Computed values

GaN [#186], I1 stacking fault on (0001), n = 2×10²⁰ cm⁻³; PBEsol on r2SCAN geometries (remark: not checked against measurements); fault energy per unit area: 18.6 mJ/m²
non-crystalline Al2O3 with 7.2 surface OH groups per square nanometer, reaction [CHO2]* + MoO2Cl2 → Cl* + [CHO2]MoO2Cl* at a full inhibitor layer of HCOOH (bound by HCOOH + OH* → CHO2* + H2O; 4.5 per nm²), less one molecule per cell,, A = 1.11 nm², P = 10 Pa; transition-state theory on ωB97M-V//r2SCAN+rVV10 (remark: not checked against measurements; one patch of a glass that a learned potential made; other bonds change too; the product can fall back, so it assumes a further step that takes 1 s; the slab has a lower form; with estimated vibrations); log10 of the site-normalized net reaction rate in s⁻¹ at 250 °C, with competing channels neglected: -8.1; log10 of the site-normalized net reaction rate in s⁻¹ at 400 °C, with competing channels neglected: -9.3; log10 of the site-normalized net reaction rate in s⁻¹ at 550 °C, with competing channels neglected: -10.0